Crystal & Space group & Case & Functional & Remark & Result \\
\hline
V-Pd-Cu compound V$_{2}$PdCu & P4/mmm & - & SCAN+rVV10 & - & density of states within about 0.4 eV of the Fermi level 0.908 states/eV per atom \\
C15 NbCo2 & Fd-3m & - & HSE06 & - & density of states within about 0.4 eV of the Fermi level 0.841 states/eV per atom \\
(100)-oriented Sr2FeMoO6 surface & No. 87 & 5.5-Å-thick slab & LDA & - & magnetic moment 0.4 μB/atom \\
InAl5P6 & C222 & - & SOGGA11-X & - & calculated widest gap near the Fermi level 4.138 eV; calculated gap between filled and empty levels 4.138 eV \\
niobium gallium carbide Nb$_{10}$Ga$_{6}$C & P$\bar{3}$1m & substitutional vanadium on the niobium site (site 1 of 3), 1 in 30 & r2SCAN+D3(BJ)-ATM & - & density of states within about 0.4 eV of the Fermi level 0.527 states/eV per atom \\
Cr2 Ga2 S1 Se5 & Cm & - & r2SCAN+rVV10 & - & magnetic moment 0.6 μB/atom \\
strontium ruthenium silicide SrRuSi$_{3}$ & I4mm & - & HSE06 & - & density of states within about 0.4 eV of the Fermi level 0.400 states/eV per atom \\
sodium technetium iodide Na$_{2}$TcI$_{6}$ & R$\bar{3}$ & two-dimensional structure, 1 layer & LDA & - & work function 5.9 eV \\
Ru4NiPt3Al8 & I4/mmm & - & r²SCAN & - & volume 13 Å³/atom \\
cerium palladium antimonide CePdSb$_{2}$ & P4/nmm & - & HSE06 & - & density of states within about 0.4 eV of the Fermi level 0.701 states/eV per atom \\
Mg2STe & R3m & (11-20) surface, 10.6 Å film & r2SCAN+D4+SOC & - & ionization potential 5.7 eV \\
NiC$_{4}$N$_{2}$H$_{8}$O$_{4}$ & C2/m & two-dimensional structure, 2 layers & PBEsol & - & magnetic moment 0.1 μB/atom \\
P4 Rh4 S3 Se1 & R3 & - & HSE06 & - & onset of strong absorption (10 per μm) 2.620 eV; reflectance at 589 nm 36.96 %; refractive index at 589 nm 4.101; extinction coefficient at 589 nm 0.000; refractive index at 193 nm 2.067; extinction coefficient at 193 nm 2.128 \\
O6 Rb1 Sc1 Se2 & P6$_{3}$mc & substitutional sulfur on the oxygen site (4-fold site), 1 in 24 & SevenNet-l3i5+D3(BJ) (machine-learned potential) & - & substitution energy 2.5 eV \\
Rh-Co-Pt compound Rh$_{6}$CoPt$_{2}$ & - & (100)-cut slab, about 11 Å thick (on the ordered crystal's own axes), with Cu for the outermost Rh & HISS & doubtful & work function 4.5 eV \\
hafnium niobium vanadium carbide HfNb$_{2}$VC$_{4}$ & I4/mmm & (100)-oriented surface, 11.1 Å film & HSE06 & - & work function 3.6 eV \\
strontium titanium aluminum oxide Sr$_{3}$TiAl$_{2}$O$_{9}$ & P$\bar{3}$m1 & - & r²SCAN & - & lattice constant a 5.419 Å; lattice constant c 6.647 Å \\
lead calcium telluride PbCaTe$_{2}$ & P4/mmm & - & r²SCAN & - & volume 34 Å³/atom \\
In2Ga6Se7S & P3m1 & As substituting for Se (site 3 of 7), 1 in 21 & DD-PBE0 & - & calculated widest gap near the Fermi level 0.701 eV; calculated gap between filled and empty levels 0.160 eV; largest spin moment on one atom 0.220 μB \\
Ba-Mg-Zn compound Ba$_{3}$Mg$_{4}$Zn$_{4}$ & I$\bar{4}$2m & neutral magnesium-on-zinc antisite defect, 33-atom cell & MS0 & - & density of states within about 0.4 eV of the Fermi level 0.770 states/eV per atom \\
V2Rh3 & Immm & (010) surface, 7.1 Å film & r²SCAN & - & work function 4.6 eV \\
lanthanum gold gallium germanide La$_{2}$Au$_{4}$GaGe$_{3}$ & P$\bar{4}$m2 & substitutional silicon on the gallium site, 1 in 4 & HSE06 & - & density of states within about 0.4 eV of the Fermi level 0.296 states/eV per atom \\
barium magnesium fluoride BaMgF$_{4}$ & Cmcm & substitutional copper on the magnesium site, 1 in 4 & PET-OMat-S (machine-learned potential) & - & substitution energy 6.0 eV \\
WPd3 & - & (100) film, about 9 Å thick ({0001} on the underlying hexagonal axes), with Au for the outermost Pd & r²SCAN & - & density of states within about 0.2 eV of the Fermi level 0.721 states/eV per atom \\